Computed values

DFT-r2SCAN gives La4Pd12Al in Im-3m a bulk elastic modulus of 120 GPa. r2SCAN+rVV10 predicts that HgZnTe2 in R3m has an elastic modulus c11 of 72.9 GPa, an elastic modulus c12 of 33.5 GPa, an elastic modulus c13 of 31.6 GPa, an elastic modulus c33 of 83.6 GPa, an elastic modulus c44 of 16.0 GPa and an elastic modulus c14 of -6.9 GPa. DFT-r2SCAN gives Ni2RhSb in P4/mmm an absorptive part of the interband relative permittivity at 3 eV of 12 and an absorptive part of the interband relative permittivity at 5 eV of 8.5. DFT-r2SCAN gives rhombohedral FrBiSe2O8 in R-3 a principal EFG component Vzz at the Se site of -6.14 ×10²¹ V/m² and an asymmetry parameter of the electric field gradient at Se of 0.00. DFT-r2SCAN gives tetragonal IrCaGe2Si in I4mm an atomic volume of 19 Å^3/atom. DFT-r2SCAN gives CuSbSe in P213 a DOS at the Fermi level (SOC included) of 0.52 per eV per atom. DFT-r2SCAN predicts that trigonal Ti3HfC2As2 in P3m1 has an E_form of -1.0 eV/atom. r2SCAN+rVV10 predicts that rhombohedral Pa2MnLiSe6 in R3 has a Mn–Se nearest-neighbor distance of 2.67 angstrom, a Li–Se nearest-neighbor distance of 2.68 angstrom and a Pa–Se nearest-neighbor distance of 2.77 angstrom. DFT-r2SCAN predicts that MgCu2-type Fe2Sc has a Fe–Fe nearest-neighbor distance of 2.49 angstrom and a Sc–Fe nearest-neighbor distance of 2.92 angstrom. DFT-r2SCAN predicts that cubic PtIrZrMg in F-43m has a Mg–Ir nearest-neighbor distance of 2.80 angstrom, a Mg–Pt nearest-neighbor distance of 2.80 angstrom and a Zr–Ir nearest-neighbor distance of 2.80 angstrom. DFT-r2SCAN gives tetragonal Rh3MnTi2 in P4/mmm a magnetic moment of 0.8 μB/atom. r2SCAN+rVV10 predicts that La2AuSb4 in P-4m2 has an average interband ε₂ between 800 and 2500 nm of 20.